First-principles data

When a loss peak (mostly the antisymmetric deformation of CH3 bonded to Sn; the lower in wavenumber of 2 such) in the infrared difference spectrum (after less before, reacting groups only, field normal to the surface, 20 cm-1 line width) of the step O-SnMe3* + H2O → O-SnMe2(OH)* + CH4 (earlier: SnMe4 binds at O-H and loses Me as CH4) on amorphous InGaZnO4 with 6.9 OH/nm² (in-plane cell area of 1.2 nm²) is calculated with r²SCAN+rVV10 (remark: such values missed their lab check in r2SCAN+rVV10; one small patch, and a learned potential made the glass; the product may have lower forms), the harmonic wavenumber is 1439 cm⁻¹.

When the band of the rock of CH3 bonded to Pt (6 modes per cell) at the reacting site after the step Pt(MeCp)Me3 → C9H15Pt* + H* (Pt(MeCp)Me3 dissociates at a C-H bond of the ring's methyl) on clean Ru(0001) (in-plane cell area of 1.0 nm²) is calculated with GGA-PBEsol (remark: such values missed their lab check in r2SCAN+rVV10; the product may have lower forms), the mean harmonic wavenumber weighted by IR intensity is 840 cm⁻¹.

When the band of the Si-O stretch of O bonded to Mo and Si (one mode per cell) at the reacting site after the step O-MoOCl3* + H2O → O-MoOCl2(OH)* + HCl (earlier: MoOCl4 binds at O-H and loses Cl as HCl) on (101) surface of α-cristobalite SiO2 with 4.9 Q³ silanols/nm² (in-plane cell area of 1.6 nm²) is calculated with GGA-PBEsol (remark: such values missed their lab check in r2SCAN+rVV10; the product may have lower forms), the harmonic wavenumber is 987 cm⁻¹.

When the band of the C-H stretch of CH3 bonded to three Mo (the higher in wavenumber of 2 such; one mode per cell) at the reacting site after the step Pt(MeCp)Me3 → Pt(MeCp)Me2* + Me* on clean Mo(110) (in-plane cell area of 1.1 nm²) is calculated with GGA-PBEsol (remark: such values missed their lab check in r2SCAN+rVV10; other bonds also changed, which the equation doesn't show; the product may have lower forms), the harmonic wavenumber is 2750 cm⁻¹.

We ran r²SCAN on the F(i)–F(i) pair in diamond-cubic germanium (at the measured lattice, charge 0, C2h symmetry, local vibrational mode: the 4th highest of 4, mostly of atoms other than the defect's F and F) (remark: the cell may be too small) and found that its harmonic wavenumber is 306 cm⁻¹.

When the band of the Si-O stretch of OH bonded to Si (mixed with the bend of OH bonded to Si; one mode per cell) at the reacting site after the step O-H* + HfCl4 → O-HfCl3* + HCl on Si(100)-(2×1), with one OH and one H on each dimer, and every OH on the same side of the row (1.2 nm² cell) is calculated with r²SCAN+rVV10 (remark: the product may have lower forms), the harmonic wavenumber is 804 cm⁻¹ and the harmonic wavenumber ν̃ of the deuterated analogue (D instead of H) is 824 cm⁻¹.

We ran RPBE at r²SCAN's lattice on Ca on Ga's site next to interstitial Be in wurtzite GaN (P63mc) (charge +1, C1 but nearly Cs symmetry, local vibrational mode: the 3rd highest of 9 found about its light atoms, mostly of atoms other than the defect's Be) (remark: further local modes may be missing; may lie within the host's longitudinal optical band) and found that its harmonic wavenumber is 742 cm⁻¹.

We ran r²SCAN+rVV10 on the band of the antisymmetric Si-N stretch of N bonded to Hf and two Si (one mode per cell) at the reacting site before the step N-H* + N-Hf(NH2)3* → (N)2Hf(NH2)2* + NH3 (earlier: HfCl4 binds at N-H and loses Cl as HCl, then NH3 replaces the grafted group's Cl with NH2, releasing HCl (three times)) on β-Si3N4(0001) with 6.0 NH2 and 6.0 NH per nm² (1.5 nm² cell) (remark: such values missed their lab check in r2SCAN+rVV10) and found that its harmonic wavenumber is 1053 cm⁻¹ and its harmonic wavenumber ν̃ of the deuterated analogue (D instead of H) is 1052 cm⁻¹.